DFT results

We ran DFT-HSE06 on Ba3Cu2Al2F16 in P2_1 and found that its calculated electronic band gap is 5.09 eV.